[GGA-PBEsol] HfTaN2 (P4/mmm): density = 14.79 g/cm³, mean distance to the nearest neighbour = 2.216 Å, lattice constant a = 3.134 Å, lattice constant c = 4.431 Å, mean distance from the Ta site to its 6 nearest neighbours = 2.216 Å
[GGA-PBE] Al₃Ga₂BAs₆ (P3m1, #156): lattice constant a = 3.953 Å, lattice constant c = 19.67 Å, density = 4.248 g/cm³, mean distance to the nearest neighbour = 2.387 Å, shortest distance from Al to its first shell of neighbours = 2.446 Å, longest distance from Al to its first shell of neighbours = 2.503 Å
[AM05] Sr2NbTiO6 (P4/mmm), -0.8% uniaxial strain along [001]: density of states within about 0.2 eV of the Fermi level = 0.199 states/eV per atom
[LDA] As (C2/m, #12) (remark: doubtful): energy relative to the Pm-3m structure = 2.88 meV/atom